When a Zn atom (neighbours O at 1.98, 2.00, 2.01 and 2.18 Å; nearest metal Zn at 2.71 Å; 3.96 Å from the defect) at interstitial H (charge 0; as H on metal; nearest metals Zn at 1.7 Å, Zn at 1.7 Å, Ga at 2.9 Å, Zn at 3.0 Å and Zn at 3.1 Å) in a-Ga-Zn-O (cation ratio Ga:Zn = 1:5) is calculated with DFT-r2SCAN (remark: a learned potential made the glass; the structure isn't a minimum in HSE06; the isotropic part lacks core polarization; this form is never the stable one in HSE06), the ⁶⁷Zn isotropic hyperfine parameter A_iso is -6.9 MHz, the principal ⁶⁷Zn hyperfine coupling constant of smallest magnitude is -5.8 MHz, the intermediate-magnitude principal component of the zinc-67 hyperfine interaction is -7.2 MHz and the ⁶⁷Zn hyperfine principal value (largest in magnitude) is -7.8 MHz.